[PBEsol+SOC] Cu6 In1 Sn1 in P4/mmm, (1,1) superlattice: N(E) within ~0.4 eV of EF = 0.282 states/eV per atom
[r2SCAN] ScWFe in Imma: N(E) within ~0.4 eV of EF = 0.725 states/eV per atom, near-EF spin polarization = 7.57 %, maximum local spin moment = 1.940 μB
[optB86b-vdW] 4Hb-tantalum disulfide: N(E) within ~0.4 eV of EF = 0.525 states/eV per atom
[SOGGA11] Bi1 Lu2 Sb1 in R-3m: N(E) within ~0.4 eV of EF = 0.148 states/eV per atom
[vdW-DF3-opt1] Au1 Ta1 Zr2 in P4/mmm: N(E) within ~0.4 eV of EF = 1.033 states/eV per atom
[r2SCAN] Cu1 Ni3 in Imm2: N(E) within ~0.4 eV of EF = 1.058 states/eV per atom, near-EF spin polarization = -68.48 %, maximum local spin moment = 0.626 μB
[MS-B86bl] MgZr2 in R-3m: N(E) within ~0.4 eV of EF = 0.818 states/eV per atom
[r2SCAN] Fe2 Pt1 Ta1 in P4/mmm: N(E) within ~0.4 eV of EF = 0.520 states/eV per atom, near-EF spin polarization = -75.70 %, maximum local spin moment = 2.009 μB
[OFR2] Zr2Sn2S4Se3Te in P3m1, 2 + 2 superlattice: N(E) within ~0.4 eV of EF = 0.187 states/eV per atom
[LDA] Hf2 Rh1 Ru1 in P4/mmm, (1,1) superlattice: N(E) within ~0.4 eV of EF = 0.687 states/eV per atom
[rSCAN] Ir4 W1 in I4/m: N(E) within ~0.4 eV of EF = 0.824 states/eV per atom
[PBEsol+SOC] Fe1 Ni2 in P-3m1: N(E) within ~0.4 eV of EF = 1.127 states/eV per atom, maximum local spin moment = 2.434 μB, maximum magnitude of the site-projected orbital moment = 0.064 μB
[OFR2] Ru3 Ta4 W1 in P4/mmm: N(E) within ~0.4 eV of EF = 0.870 states/eV per atom
[vdW-DF] Al2 Ru3 W1 in Cmmm: N(E) within ~0.4 eV of EF = 0.285 states/eV per atom
[r2SCAN] Cr2 In1 Mn3 in P4/mmm: N(E) within ~0.4 eV of EF = 0.790 states/eV per atom
[HSE06] WC-type tantalum carbide: N(E) within ~0.4 eV of EF = 0.608 states/eV per atom
[r2SCAN] Co4 Rh1 in C2/m: N(E) within ~0.4 eV of EF = 0.867 states/eV per atom, near-EF spin polarization = -67.11 %, maximum local spin moment = 1.943 μB
[r2SCAN] Al1 Co2 in Fd-3m: N(E) within ~0.4 eV of EF = 0.875 states/eV per atom, near-EF spin polarization = -48.54 %, maximum local spin moment = 1.759 μB
[OFR2] La2MgPb in Fm-3m (remark: doubtful: the average over energy may be far from the value at the Fermi level itself, and can even change the other way): N(E) within ~0.4 eV of EF = 0.895 states/eV per atom
[LDA (VWN)] Ni2 Sb1 Y1 in P6₃/mmc: N(E) within ~0.4 eV of EF = 0.664 states/eV per atom
[vdW-DF-cx] B2 VRu in Pm-3m: N(E) within ~0.4 eV of EF = 1.686 states/eV per atom
[r2SCAN] Hf2 In1 Sc4 Tl1 in P4/mmm, (3,3) superlattice: N(E) within ~0.4 eV of EF = 0.945 states/eV per atom
[LDA (VWN)] NiPtAl4 in P4/mmm, 1 + 1 superlattice: N(E) within ~0.4 eV of EF = 0.418 states/eV per atom
[r2SCAN+rVV10] Au1 Cd1 Ti2 in P4mm, (1,1) superlattice (remark: doubtful: the average over energy may be far from the value at the Fermi level itself, and can even change the other way): N(E) within ~0.4 eV of EF = 0.735 states/eV per atom
[r2SCAN] Ta4VW in Pmmm, 2 + 2 superlattice: N(E) within ~0.4 eV of EF = 1.182 states/eV per atom
[PBEsol] B11 TiAu: N(E) within ~0.4 eV of EF = 0.587 states/eV per atom
[HSE06] Co1 Ir2 Mo1 in P4/mmm: N(E) within ~0.4 eV of EF = 0.700 states/eV per atom, highest Γ-point phonon frequency of the simulation cell = 223.5 cm-1
[rSCAN] BaPdRuGe2 in I-4m2: N(E) within ~0.4 eV of EF = 0.340 states/eV per atom
[r2SCAN+rVV10] ordered Pd₃Al₀.₅In₀.₅ in R-3m, (2,2) superlattice: N(E) within ~0.4 eV of EF = 0.724 states/eV per atom
[r2SCAN+D3(BJ)-ATM] Ge1 Nb5 Ru1 Si1 in P-4m2, (2,2) superlattice: N(E) within ~0.4 eV of EF = 0.460 states/eV per atom
[r2SCAN] Li2WS3 in R-3c: N(E) within ~0.4 eV of EF = 0.521 states/eV per atom
[LAK] Lu1 Sc1 Se4 in P4mm, (1,1) superlattice: N(E) within ~0.4 eV of EF = 0.146 states/eV per atom